fluorite-type CoSi₂ (space group Fm3̄m, #225), (111) surface plane, 12.4 Å thick layer | LDA (remark: doubtful: it includes the strain energy of another functional's geometry) | surface energy σ: 1.75 J/m²
monoclinic Na₃Ag₂Cl₅ (space group C2/m, #12), (100) surface plane, 17.2 Å thick layer | GGA-PBE | surface energy σ: 0.37 J/m²
rhombohedral LiAgCl₂ (space group R3m, #160), (112̄0) surface plane, 6.0 Å thick layer | vdW-DF-cx | surface energy σ: 0.28 J/m²
monoclinic Sc₄O₃Se₂S (space group C2, #5), (100) surface plane, 4.4 Å thick layer | r2SCAN+D3(BJ) | surface energy σ: 0.52 J/m²
fcc Al, (001) surface plane, 10.1 Å thick layer | LDA (remark: doubtful: it includes the strain energy of another functional's geometry) | surface energy σ: 1.15 J/m² [observed: Al (Fm-3m): mean surface energy = 1.14 J/m² (at 23-32% of melting temperature, possibly oxidized surface, void annealing)]
orthorhombic ordered Sn₀.₅Si₀.₅O₂ (space group Cmmm, #65), (010) surface plane, 16.1 Å thick layer | revTPSS (remark: doubtful: it includes the strain energy of another functional's geometry) | surface energy σ: 1.29 J/m²
face-centered cubic Ag, (110) surface plane, 11.7 Å thick layer | EAM (force field) | surface energy σ: 0.76 J/m² [observed: Ag (Fm-3m): mean surface energy = 1.12 J/m² (solid at melting point)]
YNiAl (space group P-62m), (10-10) surface, 12.1 Å film | WC (remark: doubtful: it includes the strain energy of another functional's geometry) | surface energy σ: 1.81 J/m²
monoclinic Hf₂CoNi₃Si₄ (space group Cm, #8), (010) surface plane, 7.4 Å thick layer | GGA-PBEsol (remark: doubtful: the cells may differ in a second way, such as a distortion that only some of them made, so their differences needn't come from the stated change) | surface energy σ: 2.53 J/m²
tetragonal CoNi₂Si₆ (space group I4/mmm, #139), (100) surface plane, 3.8 Å thick layer | r²SCAN (remark: doubtful: it includes the strain energy of another functional's geometry) | surface energy σ: 1.61 J/m²
Pb2SnSe3 (space group Immm), (100) surface, 10.7 Å film | RPBE (remark: doubtful: it includes the strain energy of another functional's geometry) | surface energy σ: 0.36 J/m²
orthorhombic Na₄ZnCdS₄ (space group I222, #23), (001) surface plane, 21.8 Å thick layer | r²SCAN | surface energy σ: 0.35 J/m²
ZrTiO4 (space group C2), (100) surface, 7.3 Å film | GGA-PBEsol | surface energy σ: 0.96 J/m²
D022 TaPd₃ (space group I4/mmm, #139), (100) surface plane, 3.9 Å thick layer | GGA-PBE | surface energy σ: 1.96 J/m²
wurtzite CuCl (space group P6₃mc, #186), (112̄0) surface plane, 3.8 Å thick layer | GGA-PBE | surface energy σ: 0.03 J/m²
monoclinic Hf₂TiN₃ (space group C2/m, #12), (100) surface plane, 13.2 Å thick layer | vdW-DF-cx (remark: doubtful: it includes the strain energy of another functional's geometry) | surface energy σ: 2.06 J/m²